* clean RuAl(110), surface Ru atom (bonded to 6 Al and 4 Ru, and to F and Ta of the adsorbate; 0.1 Å above the adsorbate-free surface's top heavy atom; one of 2 alike) beside intact adsorbed TaF5, coverage 1.00 per nm²: PBEsol ΔSCF on r2SCAN+rVV10 geometries (remark: its lab check passed, but had no case like this) core-level Ru 3d5/2 binding-energy shift (relative to the substrate's own line) 0.18 eV